* dissociation of adsorbed cyclo[CH(SiCl2)CHCHCHCH] into adsorbed Cp and SiCl2 on Si-terminated PtSi(011) (lattice parameters b < a < c): optB88-vdW//rev-vdW-DF2 (remark: the same calculation in rev-vdW-DF2 missed its lab check) energy barrier for the surface reaction from the adsorbed initial state 1.47 eV
* Hacac adsorbed on Al/Rh-terminated RhAl(110), Hacac: acetylacetone (enol): rev-vdW-DF2 d_min(C–Rh), adsorbate C to surface Rh 2.20 angstrom, d_min(O–Al), adsorbate O to surface Al 1.88 angstrom, longest carbon-carbon bond length in the adsorbate 1.52 angstrom, r_max(C–O), adsorbate-internal bonds 1.49 angstrom
* Ag adatom on bare InP(110), without surface reaction: rev-vdW-DF2 (remark: the same calculation in r2SCAN+rVV10 missed its lab check) adatom binding energy E_b, free-atom reference (positive = bound) 1.70 eV
* cubic yttria, B_{Y} defect, lattice site of multiplicity 8 and Wyckoff letter a, bonded to 6 O, bond lengths averaging 2.28 Å: HSE06 (remark: the carriers may be the host's own; a charge may not be stable; the host's gap may be too narrow) ε(+4/+3) − E_v 0.72 eV, E_c − ε(+4/+3) 4.94 eV, ε(+3/+1) − E_v 0.82 eV, E_c − ε(+3/+1) 4.83 eV
* acid dissociation [CaF(H2O)7]⁺(aq) ⇌ [CaF(OH)(H2O)5](aq) + H2O + H⁺(aq): ωB97M-V/SMD//B3LYP-D4 with 12 explicit outer waters (remark: this method missed its lab check; the method's mean absolute error on like measurements is 1.6 log units) dissociation constant (pKa, 25 °C) 12.0, Δ_rG° at 25 °C 68.8 kJ/mol
* gas-phase reaction e + IrF3Cl → IrF3 + Cl⁺ + 2e: B2GP-PLYP-D3(BJ)//ωB97X-D3(BJ) (remark: not checked against measurements) thermodynamic energy threshold E_thr at 0 K 15.77 eV
* vacant O site near the boundary between non-crystalline SiO2 and non-crystalline InGaZnO4, site with 1 Ga, 1 In and 1 Zn neighbors in amorphous InGaZnO4, 2.2 Å away from interface 1: TASK (remark: one site in one model; shallow levels aren't counted; a lower structure may be missing) q(E_F = E_VBM), a-InGaZnO4 2 e, stable defect charge for the Fermi level at the bottom of the conduction band of amorphous InGaZnO4 0.00 e
* amorphous In-Ga-Zn oxide (In:Ga:Zn = 2:1:3), O atom (bonded to 2 In and 2 Ga; 2.54 Å from the defect) at interstitial H (charge -1; as a hydroxyl; nearest metals Zn at 2.4 Å, Ga at 2.5 Å, In at 2.7 Å, In at 2.7 Å and In at 2.7 Å): HSE06 on r2SCAN geometries (remark: such values missed their lab check; a learned potential made the glass; metals trap two of the electrons, and in HSE06 such forms are almost never as stable as charge +1; includes a lasting rearrangement of the glass) ¹⁷O quadrupole coupling C_Q (eQV_zz/h) 1.87 MHz